First-principles data

Task: estimate the r2SCAN result for Ag substituting for Sr (AgSr) (next to 1 Br, 2 Cl and 3 P) in Sr4P2ClBr (space group #10) (substitution level 1/16).
Answer: cell parameter a 7.744 angstrom, unit-cell edge length b 4.412 angstrom, lattice constant c 7.615 angstrom, mean dopant-site bond length (CN = 6) 2.922 angstrom and relative variation of the volume per atom -0.919 %

Q: What does PET-OMat-S (machine-learned potential) give for NbHf3C2Si2 (space group #156)?
A: The heat of formation is -0.76 eV/atom.

Task: estimate the HISS result for the (11-20) face of Cu2Ni3Ru (space group #156) (t_film = 3.8 Å).
Answer: DOS near E_F (about ±0.2 eV) 0.281 states/eV per atom, spin polarization near the Fermi level -3.70 % and maximum atom-resolved spin moment 2.140 μ_B

Q: What does PBEsol give for Sn5Si4Ge (space group #8)?
A: The average volume per atom is 27.0 Å³ per atom.

Q: What does GAM give for a neutral Ti interstitial (Ti(i)) in Ag3Ti3S8 (space group #166) (28-site supercell) (remark: doubtful: the cells may differ in a second way, such as a distortion that only some of them made, so their differences needn't come from the stated change)?
A: The DOS near E_F (about ±0.4 eV) is 0.497 states/eV per atom.

Task: estimate the PBEsol result for neutral antisite Cr on the Sn sublattice (CrSn) in SnCr2ZnO6 (space group #146) (40-atom host supercell, chemical potentials taken from the elemental phases).
Answer: E_form -0.81 eV

Task: estimate the PBEsol result for a neutral vacancy on the O sublattice (VO) in In3Y9O2 (space group #164) (28-atom host supercell, chemical potentials taken from the elemental phases).
Answer: E_form 6.47 eV

Q: What does MACE-MPA-0+D3(BJ) (machine-learned potential) give for the (001) face of In2Ba2O5 (space group #12) (t_film = 11.9 Å)?
A: The surface energy γ is 1.16 J/m2.

Task: estimate the PBEsol result for a neutral vacancy on the Co sublattice (VCo) in cubic Laves phase Co2Zr (supercell size: 24 atoms, chemical potential limit: Co-rich).
Answer: E_form 2.51 eV

Q: What does r²SCAN-L give for PtIrHf6 (space group #200) (remark: doubtful: it includes the strain energy of another functional's geometry)?
A: The alloy formation enthalpy from the Pm-3n parent compounds Hf3Pt and Hf3Ir is 3.092 meV/atom.

Q: What does mBEEF give for P substituting for Se (site 2 of 2) in Zn4SSe3 (space group I-42m) (1 in 12) (remark: doubtful: it includes the strain energy of another functional's geometry)?
A: The ΔE_sub is 2.22 eV.

Q: What does r²SCAN+D3(BJ) give for a sheet of Bi2SSe2 (space group #160) (1-layer) (remark: doubtful)?
A: The IP is 6.58 eV.